Calculated properties

| Formula | Symmetry | System | Method | Lowest optical phonon at the zone centre (negative if imaginary) [cm⁻¹] |
|---|---|---|---|---|
| Rh5Pb3 | Cmmm | - | PET-OMat-S (machine-learned potential) | 62.24 |
| galena (lead sulfide) | Fm-3m | uniaxially strained by -1.5% along [110] | LDA | 93.11 |